DFT results

[r2SCAN+rVV10] α-cristobalite SiO2(101) with 4.9 single silanols per nm², reaction O-H* + SiHMe3 → O-SiMe3* + H2 (first ligand exchange), 1.63 nm² cell: H-H distance at the transition state (a bond that the reaction forms) = 0.88 Å, Si-O distance at the transition state (a bond that the reaction forms) = 2.19 Å, O-H distance at the transition state (a bond that the reaction breaks) = 1.41 Å, Si-H distance at the transition state (a bond that the reaction breaks) = 1.74 Å, lower bound on the transition state's imaginary frequency = 780 cm-1
[r2SCAN+rVV10 on rescaled rev-vdW-DF2 geometries] subsurface interstitial N under the ferromagnetic Ni(111) surface, N in its lowest-energy position at depths up to 2.15 Å, 2.1 atoms nm⁻² (remark: the same calculation in rev-vdW-DF2 missed its lab check on pure metals): absorption energy (N taken from gaseous NH3 minus 3/2 H2, negative if exothermic) = 1.56 eV, energy relative to N on the surface = 0.76 eV